Computed values

1. baddeleyite (zirconium oxide), La_Zr-Ta_Zr, q = -1, S = 1/2, approximately C1 symmetry: r2SCAN on HSE06 geometries total spin-up minus spin-down population of the La atoms 0.00 electrons, total spin-up minus spin-down population of the O atoms 0.25 electrons, total spin-up minus spin-down population of the Ta atoms 0.58 electrons, total spin-up minus spin-down population of the Zr atoms 0.16 electrons
2. A-type lanthanum(III) oxide, Si_La-V_La, q = -1, S = 1/2, approximately C1 symmetry: DD-PBE0 on HSE06 geometries (remark: this charge is never the stable one) total spin-up minus spin-down population of the La atoms -0.02 electrons, total spin-up minus spin-down population of the O atoms 1.02 electrons, total spin-up minus spin-down population of the Si atoms 0.00 electrons